## Sr2Rh2Si (C2/c), (20-1) surface
r2SCAN results
surface energy: 0.9 J/m²

## LaBi3Te6 (P21/m), (10-2) surface
r2SCAN results
surface energy: 0.2 J/m²

## orthorhombic La$_{3}$Ru(010) (Pnma, no. 62)
r2SCAN results
surface energy: 0.7 J/m²

## orthorhombic Sc$_{2}$GaAs(101) (Cmcm, no. 63)
r²SCAN+rVV10 results
surface energy: 1.2 J/m²

## cubic HfNi$_{4}$Au(110) (F$\bar{4}$3m, no. 216), spin polarization neglected
PBEsol results
surface energy: 2.5 J/m²

## tetragonal NiCuZn$_{2}$(102) (P4/mmm, no. 123), spin polarization neglected
r2SCAN results
surface energy: 1.4 J/m²

## HfBeSi (P63/mmc), (20-23) surface
r2SCAN results
surface energy: 2.2 J/m²

## tetragonal Ti$_{4}$VSi$_{3}$(112) (I4/mcm, no. 140)
r2SCAN results
surface energy: 2.4 J/m²

## rhombohedral HfZr$_{3}$O(0001) (R$\bar{3}$, no. 148)
r2SCAN results
surface energy: 1.9 J/m²

## cubic Hf$_{2}$TcOs(210) (Fm$\bar{3}$m, no. 225)
r2SCAN results
surface energy: 3.0 J/m²

## orthorhombic Ga$_{5}$As$_{3}$Te$_{3}$(100) (Pmm2, no. 25)
r2SCAN results
surface energy: 0.5 J/m²

## monoclinic Hg$_{2}$Ge$_{2}$As$_{3}$P(20$\bar{1}$) (C2, no. 5)
r²SCAN+rVV10 results
surface energy: 0.6 J/m²

## orthorhombic Cu$_{2}$TiS$_{4}$(011) (Imma, no. 74)
r2SCAN results
surface energy: 0.5 J/m²

## tetragonal TiZn$_{8}$Ge$_{3}$Si$_{4}$P$_{16}$(114) (I$\bar{4}$, no. 82)
r2SCAN results
surface energy: 1.0 J/m²

## cubic perovskite ScRh$_{3}$B(100)
r2SCAN results
surface energy: 2.2 J/m²

## RbK3Li12Si4O16 (I4/m), (211) surface
PBEsol results
remark: may be polar
surface energy: 0.7 J/m²